BEEF-vdW gives indium on the tin site (In_Sn) in SnAu2Ba (P63/mmc, no. 194) (1 in every 8 substituted) a density of states within about 0.4 eV of the Fermi energy of 0.502 states/eV per atom.
PET-OMat-S (machine-learned potential) predicts that chlorine on the sulfur site (Cl_S) in ordered InSe0.75S0.25 (P63mc, no. 186) (1 in every 6 substituted) (remark: doubtful: it includes the strain energy of another functional's geometry) has an energy of substitution of -0.04 eV.
r2SCAN predicts that Ge substituting for Ga in CrGaF4 (C2/c) (1 in 6) (remark: doubtful) has an energy of substitution of 1.04 eV.
WC gives SrNi2In2 (C2/m) (remark: doubtful: it includes the strain energy of another functional's geometry) a formation enthalpy of -0.23 eV per atom.
HSEsol predicts that Sn2CuSr(001) (Cmcm, no. 63) (4.5 Å thin film) (remark: doubtful: it includes the strain energy of another functional's geometry) has a surface formation energy of 0.85 J/m^2.
r2SCAN gives CuAuBa2(11-20) (R3m, no. 160) (9.1 Å thin film) a density of states within about 0.2 eV of the Fermi energy of 0.614 states/eV per atom.
r2SCAN+D3(BJ) gives a 2D sheet of AlAsSiS (P3m1, no. 156) (number of layers: 1) (remark: doubtful) an ionization potential (IP) of 5.99 eV.
Stillinger-Weber (force field) predicts that CdZn5Hg4S6Te4 (Cm, no. 8) has a polycrystalline shear modulus in the Voigt-Reuss-Hill approximation of 25.70 GPa, a Young's modulus (Voigt–Reuss–Hill average) of 68.93 GPa, a Γ-point frequency of the computational cell's topmost phonon branch of 422.1 cm⁻¹, an alloy formation enthalpy from the R3m parent compounds Hg2Cd3S3Te2 and Hg2Zn3S3Te2 of 1.726 meV/atom, a νH of 0.341 and a longitudinal sound velocity vl (polycrystalline) of 4.102 km s⁻¹.
PBEsol predicts that oxygen on the nitrogen site (O_N) in rock salt ZrN (Fm-3m, no. 225) (1 in every 16 substituted) has an energy of substitution of -1.42 eV.
HSEsol+SOC predicts that AgRuZrSc(110) (P4mm, no. 99) (6.7 Å thin film) has a calculated VBM–CBM gap of 0.00 eV.
SevenNet-0 (machine-learned potential) predicts that nitrogen on the oxygen site (N_O) in Pd6AgYO8 (Pm-3, no. 200) (1 in every 16 substituted) has an energy of substitution of 2.78 eV.
TPSS gives the (11-20) surface of MoGe2 (P6222) (8.8 Å film) a calculated VBM–CBM gap of 0.00 eV. When bulk MoGe2 (phase not stated) is measured, the band gap is 0 eV (metallic, no gap).
PBEsol predicts that a neutral zirconium vacancy (V_Zr) (next to 1 Y, 4 Zn and 8 Zr) in ZnZr2Y (P4mm, no. 99) (32-atom supercell, elemental reference states) has an E_f of 1.89 eV.
MACE-MPA-0 (machine-learned potential) gives CuHf4P(101) (P4/mcc, no. 124) (8.1 Å thin film) a surface formation energy of 1.69 J/m^2.
HSE06 predicts that CdZn2Te3 (Cmc21, no. 36) has an a-axis length of 13.30 Å, a lattice parameter b of 7.683 Å, a c of 7.276 Å, a crystallographic density Dx of 5.591 g/cc, an average distance from each atom to its closest neighbor of 2.692 Å and a minimum atomic pair distance r_min of 2.663 Å.
PBEsol predicts that a neutral oxygen vacancy (V_O) (site 7 of 9) in Nb2TaK3O9 (Pm, no. 6) (30-atom supercell, elemental reference states) (remark: doubtful) has an E_f of 5.13 eV.